SiH2OC(CF3)(CHC(CF3)(O)) adsorbed on the Ir(100) surface was studied in r2SCAN+rVV10//rev-vdW-DF2 (remark: the same calculation in rev-vdW-DF2 missed its lab check), where its formation energy (against H2O(g), CH4(g), SiH4(g), HF(g) and H2(g)) equals 6.14 eV.
Within HSE06, interstitial O atom in the vicinity of the a-HfO2/a-Al2O3 interface (in a-Al2O3, 1.7 Å from interface 1, nearest neighbours 2 Al + 1 Hf (q = +2) and 3 Al (q = -2), EF at the top of the a-HfO2 valence band, vs. O2 molecules) (remark: one site in one model; the defect moves or rebonds away from this site; its depth differs with its charge; not checked against measurements) is found to have a formation energy (charge +1) of -0.24 eV.
Al(CH3)2 adsorbed on Al-terminated Al3Ta(110) precovered with 17.9 Ta per nm² (1.4 nm² cell) was studied in r2SCAN+rVV10//rev-vdW-DF2 (remark: the same calculation in rev-vdW-DF2 missed its lab check on clean surfaces), where its formation energy (against Al(s), CH4(g) and H2(g)) equals -1.75 eV and its change in adsorption energy from the clean surface (positive if weaker) equals -2.47 eV.
SiHI2_ad on the Si termination of tetragonal MoSi2(112) already bearing F adatoms at an areal density of 14.5 nm⁻² (1.24 nm² surface supercell) was studied in r2SCAN+rVV10//rev-vdW-DF2 (remark: the same calculation in rev-vdW-DF2 missed its lab check on clean surfaces; the surface itself rearranges; the layer rearranges into a higher form than its reference, and a lower one may exist; an adsorbed state may be short-lived; the layer has a lower arrangement that the search missed; may include a further rebuilding of the surface), where its formation energy (against HI(g), SiH4(g) and H2(g)) equals -2.02 eV and its change in adsorption energy from the clean surface (positive if weaker) equals 0.78 eV.